First-principles data

| formula | space group | case | method | electron work function [eV] |
|---|---|---|---|---|
| Nb2PdSi2 | P4/mbm | (100)-oriented surface, 19.1 Å film | DFT-HSE06 | 3.80 |